Compound & Symmetry & Case & Method & Remark & Substitution energy E$_{sub}$ [eV] \\
\hline
Sn$_2$Pd$_9$Hf & P4/mmm, tetragonal & Zn incorporated on the Sn sublattice (Zn$_{Sn}$), 1/4 substitution & PBEsol & - & 0.81 \\
V3GaC2 & P63/mmc & Ge substituting for Ga, 1 in 8 & OFR2 & doubtful: it includes the strain energy of another functional's geometry & 0.24 \\
Pt3Si & C2/m & Bi substituting for Si, 1 in 8 & PET-OMAD-S (machine-learned potential) & - & 3.06 \\
Ba5Ta4O15 & P-3m1 & Bi substituting for Ta (3-fold site), 1 in 4 & r2SCAN+rVV10 & doubtful: it includes the strain energy of another functional's geometry & 8.69 \\
InBa$_2$SbSe$_5$ & P2$_1$, monoclinic & Cl incorporated on the Se sublattice (Cl$_{Se}$) (next to 1 In and 2 Sb), 1/20 substitution & HSE06 & doubtful: it includes the strain energy of another functional's geometry & -0.19 \\
Pd$_9$Hf$_2$Mg & P4/mmm, tetragonal & Zn incorporated on the Pd sublattice (Zn$_{Pd}$) (site 2 of 4), 1/18 substitution & MACE-MPA-0 (machine-learned potential) & - & 0.73 \\
MoSi$_2$ & Pnma, orthorhombic & Al incorporated on the Si sublattice (Al$_{Si}$) (10-fold site), 1/16 substitution & MACE-MPA-0 (machine-learned potential) & - & 0.26 \\
PtK$_3$H$_5$ & P4/mbm, tetragonal & Li incorporated on the Pt sublattice (Li$_{Pt}$), 1/4 substitution & LDA & doubtful: it includes the strain energy of another functional's geometry & 3.30 \\
Heusler LiNi2Ge & Fm-3m & Cu substituting for Ni, 1 in 16 & MACE-MPA-0 (machine-learned potential) & - & 0.45 \\
Al$_3$Fe$_4$B$_2$ & P4/mmm, tetragonal & Si incorporated on the Al sublattice (Si$_{Al}$) (next to 2 Al, 4 B and 8 Fe), 1/12 substitution & PET-OMat-S (machine-learned potential) & - & 0.16 \\
WBa$_2$O$_5$ & Pnma, orthorhombic & Mo incorporated on the W sublattice (Mo$_{W}$), 1/4 substitution & PBEsol & - & 0.94 \\
BiSnAu$_3$In$_4$ & P3m1, trigonal & Pb incorporated on the In sublattice (Pb$_{In}$) (site 2 of 4), 1/16 substitution & r2SCAN+SOC & doubtful: it includes the strain energy of another functional's geometry & 0.47 \\
AlCuCr & P4/nmm, tetragonal & Ga incorporated on the Al sublattice (Ga$_{Al}$), 1/8 substitution & PBEsol & - & 0.28 \\
NiTe & R3m, rhombohedral & Se incorporated on the Te sublattice (Se$_{Te}$), 1/15 substitution & LDA & doubtful: it includes the strain energy of another functional's geometry & -0.14 \\
PdPt$_3$Ca$_2$Si$_4$ & C222, orthorhombic & Sb incorporated on the Si sublattice (Sb$_{Si}$) (site 2 of 3), 1/12 substitution & PET-OMat-S (machine-learned potential) & - & 1.06 \\
ordered InP$_{0.625}$Sb$_{0.375}$ & Pm, monoclinic & As incorporated on the Sb sublattice (As$_{Sb}$) (site 1 of 3), 1/6 substitution & LDA & doubtful: it includes the strain energy of another functional's geometry & -0.45 \\
chalcopyrite CuBS$_2$ & - & Br incorporated on the S sublattice (Br$_{S}$), 1/16 substitution & PBEsol & doubtful & 2.08 \\
rhombohedral In$_4$GaAlN$_6$ & R3 & $\mathrm{C_{N}}$ defect (next to 4 In), 1 in every 12 substituted & MACE-MPA-0 (machine-learned potential) & - & 2.08 \\
Ti4N5 & I4/m & V substituting for Ti, 1 in 16 & PBEsol & - & 1.31 \\
AlPtW & I$\bar{4}$m2, tetragonal & Cd incorporated on the Al sublattice (Cd$_{Al}$) (next to 6 Pt and 6 W), 1/8 substitution & r2SCAN+D3(BJ)-ATM & doubtful: it includes the strain energy of another functional's geometry & 1.95 \\
NiCaO$_3$ & R$\bar{3}$c, rhombohedral & Na incorporated on the Ca sublattice (Na$_{Ca}$), 1/8 substitution & PBEsol & - & 4.63 \\
PtCoO2 & R-3m & P substituting for O, 1 in 14 & HSE06 & doubtful: it includes the strain energy of another functional's geometry & 4.01 \\
ordered Hf$_{0.5}$Zr$_{0.25}$Ti$_{0.25}$N & P3m1, trigonal & S incorporated on the N sublattice (S$_{N}$) (next to 6 Hf), 1/16 substitution & rev-vdW-DF2 & doubtful: it includes the strain energy of another functional's geometry & 2.95 \\
Au$_2$Pd$_5$Fe & I4/mmm, tetragonal & Mn incorporated on the Fe sublattice (Mn$_{Fe}$), 1/4 substitution & MACE-MPA-0 (machine-learned potential) & - & -0.82 \\